the second transition state in the aqueous oxidation of the In-P bond of In(OH)2(H2O)-PH2 (a cluster model of InP) by H2O2 with H3O⁺, 3 further explicit waters, etchant at 1 mol/L, its parts already together, multistep oxidation; at this point: In-O forms by ωB97M-V/SMD//B3LYP-D4 -> In–P(leaving group) Wiberg bond index 0.63, IAO atomic charge at the In centre 1.43 e, IAO partial charge of the leaving phosphorus atom 0.80 e, Wiberg index of the developing In···O bond 0.11
first transition state (TS1) along the pathway by which HF breaks the In–P bond of In(OH)2(H2O)-PH2 (a cluster representing InP) in water, 2 further explicit waters, etchant at 1 mol/L, a path on which the metal first binds the new group; at this point: H transfer by ωB97M-V/SMD//B3LYP-D4 -> In–P(leaving group) Wiberg bond index 0.69, IAO atomic charge at the In centre 1.45 e, IAO partial charge of the leaving phosphorus atom 0.01 e